DFT results

Compound & Symmetry & Case & Theory & Remark & Isotropic principal value of the elastic dipole (positive if it expands the crystal) (charge +2, Fermi level at the valence band top) [eV] \\
\hline
cubic BAs & F$\bar{4}$3m & point defect Bi$_{\mathrm{B}}$, most stable geometry for each charge state & DD-r2SCAN & not checked against measurements & 26.2 \\
zinc-blende GaAs & - & point defect Sb$_{\mathrm{Ga}}$, most stable geometry for each charge state & r²SCAN & - & 7.7 \\